Simulation summary

wz-Ga0.75Sc0.25N with a cation-site La concentration of 16.7%, stress-free, one quasi-random Ga28Sc12La8N48 cell; r²SCAN+rVV10 (remark: not checked against measurements); static dielectric constant perpendicular to c at fixed strain 13.88; static dielectric constant along c at fixed strain 16.99
reactant-complex minimum on the gas-phase potential energy surface for the silylation CuCl + SiHCl3 → Cu(SiCl3) + HCl, singlet; ωB97X-D3(BJ); length of the Cu–Cl bond that is cleaved in the reaction 2.09 Å; copper-chlorine bond order from Mayer analysis for the bond that the reaction breaks 0.97; length of the H–Si bond that is cleaved in the reaction 1.46 Å; hydrogen-silicon bond order from Mayer analysis for the bond that the reaction breaks 0.95; separation of the copper and silicon atoms between which the reaction forms a bond 2.93 Å; Mayer bond order (MBO) of the Cu–Si bond created during the reaction 0.08
rutile TiO2 supercell (8 formula units) with 1 La substituting for Ti and 1 F for O, lowest arrangement found, stress-free, space group P1; PBEsol (remark: not checked against measurements; the rutile cell is partly reconstructed); calculated band gap 2.69 eV
InGaZnO4 (R3m) with Nb on 11.1% of the Ga sites (1.4×10²¹ cm⁻³), crystal with Ga and Zn in separate layers, periodic array of neutral dopants, at the undoped r2SCAN lattice, site symmetry m, no spin-orbit coupling; TASK on r²SCAN geometries (remark: the same calculation in HSE06 missed its lab check; another form is close in energy, and other methods may prefer it); band-filling shift of the absorption edge for as many electrons in the rigid bands of the dopant-free host 1.265 eV; rigid-band conductivity effective mass of the pure host at the same free-electron density 0.476 m0; unscreened intraband plasma energy ħω_p of the dopant-free host with the Fermi level rigidly shifted to the same electron density 1.99 eV
InGaZnO4 (space group #10), nearest-neighbor Si(Ga)–O(i) pair, Ga and Zn ordered in rows, charge +1, C1 but nearly Cs symmetry, local vibrational mode: the 2nd highest of 4, mainly a stretch of O-Si; r²SCAN (remark: its lab check passed, but had no case like this); harmonic frequency 799 cm-1; harmonic frequency with the defect's ²⁸Si replaced by ³⁰Si 788 cm-1; harmonic wavenumber after ¹⁶O → ¹⁸O isotopic substitution of one oxygen atom 1.69 Å from the defect's silicon 786 cm-1
chlorine–zinc neutral-atom pair in isolation, lowest electronic state found, spin-unrestricted; scalar-relativistic r²SCAN; total spin squared ⟨S²⟩ at an interatomic distance of 0.2 Å 3.76; total spin squared ⟨S²⟩ at an interatomic distance of 0.25 Å 3.76; total spin squared ⟨S²⟩ at an interatomic distance of 0.3 Å 0.76; total spin squared ⟨S²⟩ at an interatomic distance of 0.35 Å 0.76; total spin squared ⟨S²⟩ at an interatomic distance of 0.4 Å 3.75; total spin squared ⟨S²⟩ at an interatomic distance of 0.45 Å 3.75
the reaction Ta(CH3CH(CH2)CH3)(CH3)3Cl* + H* → Ta(CH3)3Cl* + CH3CH(CH3)CH3* on Al-terminated Al3Ta(110); RPBE//rev-vdW-DF2 (remark: a lower minimum lies just before the saddle); activation energy relative to the separately adsorbed reactants 0.41 eV
formation of Ru(C2H5)(dmbd)I(CO)2 by gas-phase oxidative addition of CH3CH2I to Ru(dmbd)(CO)2, dmbd: 2,3-dimethylbutadiene; transition-state theory with Eckart tunneling on PW6B95-D3(BJ)//ωB97X-D3(BJ) (remark: the same calculation in ωB97M-V missed its lab check on rates; may be far slower at low pressure; backside and radical paths weren't searched); log₁₀[k∞(100 °C)/(cm³ molec⁻¹ s⁻¹)] -22.8; log₁₀[k∞(200 °C)/(cm³ molec⁻¹ s⁻¹)] -21.4; log₁₀[k∞(300 °C)/(cm³ molec⁻¹ s⁻¹)] -20.4; log₁₀[k∞(400 °C)/(cm³ molec⁻¹ s⁻¹)] -19.7
amorphous HfO2 with an unpassivated surface, etch step *HfF3 + HF(g) → *HfF3-F + H (on 1 O) (HF splitting its H-F bond; once the site has reacted with 3 HF), 1.19 nm² cell; rev-vdW-DF2//r²SCAN+rVV10 (remark: not checked against measurements; one patch of a glass that a learned potential made; other bonds change too; the product isn't quite the equation's); reaction energy from the separated reactants to the product -0.41 eV
otherwise H-covered Si(001)-2×1, with one C atom in the nearest like top site that isn't bonded to the site, reaction Si2H6(g) → SiH3* + SiH3* (dissociative adsorption) at the two atoms of one dimer (bare Si and bare Si), 2.36 nm² cell; transition-state theory on r²SCAN+rVV10 (remark: this method missed its lab check on barriers); lg(r/s⁻¹) per free surface site, gas → TS, 1 Torr, 400 °C 0.9; lg(r/s⁻¹) per free surface site, gas → TS, 1 Torr, 600 °C 1.1; lg(r/s⁻¹) per free surface site, gas → TS, 1 Torr, 800 °C 1.3; lg(r/s⁻¹) per free surface site, gas → TS, 1 Torr, 1000 °C 1.4; log₁₀ of the first-order rate constant for reaction from the adsorbed state, in s⁻¹, at 400 °C 9.0; log₁₀ of the first-order rate constant for reaction from the adsorbed state, in s⁻¹, at 600 °C 9.8
TiSi grain boundary (FeB structure type, asymmetric, 94°, planes (-1 -2 1)/(-3 -2 5)); r²SCAN (remark: not checked against measurements); grain boundary energy per unit area 1.54 J m-2
gas-phase DEA pathway of Ge(SH)2 with Ge(SH)⁻ as the ionic fragment and SH as the neutral fragment; r²SCAN-D4//ωB97X-D3(BJ) (remark: not checked against measurements); thermochemical onset at 0 K 2.19 eV
H adatom on Pt(111), the most weakly bound atom of an adsorbed layer of 14.8 H atoms/nm² (7 per cell), with the others left on the surface, most stable site; rev-vdW-DF2; h_H above the clean-surface top atomic plane 1.02 Å; nearest-neighbor H–Pt distance 1.86 Å; d(H–H) to the nearest other atom of the adlayer 2.79 Å; Bader charge of the hydrogen atom -0.01 e
amorphous indium gallium zinc oxide with an atomic ratio of In:Ga:Zn = 1:2:1, Zn atom (bonded to 3 O; to 5 O without the defect; 2.46 Å from the defect) at an O vacancy (charge 0; the missing O was bonded to 1 In, 2 Ga and 1 Zn; nearest metals In at 1.4 Å, Ga at 1.8 Å, Zn at 2.5 Å, Ga at 2.5 Å and Ga at 3.5 Å); r²SCAN (remark: such values missed their lab check; a learned potential made the glass); QCC C_Q for Zn-67 44.8 MHz; quadrupolar asymmetry parameter ηQ 0.60
amorphous SiO2 with 4.1 OH per nm², reaction Mo(cht)(CO)3 → Mo(cht)(CO)2* + CO (Mo(cht)(CO)3 = tricarbonyl(cycloheptatriene)molybdenum) at a full inhibitor layer of (dimethylamino)trimethylsilane (bound by SiMe3(NMe2) + H* → SiC3H9* + C2H7N; 2.8 per nm²), less one molecule per cell,, 1.45 nm² cell; optB88-vdW//r²SCAN+rVV10 (remark: not checked against measurements; one patch of a glass that a learned potential made; the slab has a lower form); reaction energy from the separated reactants to the adsorbed products 0.58 eV; overall reaction energy, separated reactants to separated products 0.76 eV
amorphous indium gallium zinc oxide with an atomic ratio of In:Ga:Zn = 1:4:1, O atom (bonded to 1 In and 2 Ga; 3.56 Å from the defect) at interstitial H (charge -1; as H on metal; nearest metals Ga at 1.6 Å, Ga at 2.9 Å, Ga at 3.1 Å, In at 3.2 Å and In at 3.2 Å); HSE06 on r²SCAN geometries (remark: such values missed their lab check; a learned potential made the glass; usually not the lowest form at this charge; includes a lasting rearrangement of the glass); NQCC C_Q for ¹⁷O 4.60 MHz